DFT results

## Co₆Ga₅Ge [No. 65]
r²SCAN results
bulk modulus K: 187 GPa

## epsilon-Co₃N
r²SCAN results
maximum local magnetic moment: 1.35 Bohr magnetons
magnetic polarization J: 0.00 T
absolute DOS spin polarization at E_F: 0.00 %
energy advantage of parallel spin alignment over the best alternative arrangement: -21 meV per magnetic atom

## V₃Ga₂N [No. 213], element: N, hole: whole
r²SCAN, with a whole hole results
N K-edge E_0 (first inflection, FCH): 397.7 eV
N K-edge first-peak energy with a full core hole: 399.7 eV
N K-edge XANES first-peak cross section (full core hole): 2.215 Mb
energy of the strongest N K-edge peak (full core hole): 399.7 eV

## YPd₄Al₈ [No. 139]
r²SCAN+rVV10 results
elongation of the Wulff polyhedron: 1
Wulff shape flatness: 1.03
Wulff area ratio A_{hkl}/A_total for the dominant form: 25 %
Wulff-averaged surface energy: 1.73 J m-2
formation energy of a 5-nanometer particle: -0.532 eV/atom
Wadell sphericity of the Wulff polyhedron: 0.97

## Hf₂VTe₂ [No. 139]
r²SCAN+rVV10 results
magnetic moment per atom: 0.00 μ_B/atom

## Fe13Pt3 [Amm2]
r²SCAN results
ρ: 10.76 g/cm^3
E_hull (compound itself excluded from the hull): 33 meV per atom
cohesive energy: 4.99 eV/atom
DOS(E_F): 0.53 per eV per atom

## Cu₂BeGeTe₄ [No. 82]
r²SCAN results
bulk modulus K: 57 GPa

## Sr₂NbN₃ [No. 15], neutral nitrogen vacancy
r²SCAN results
net magnetic moment of the vacancy supercell relative to the pristine supercell: 1 Bohr magnetons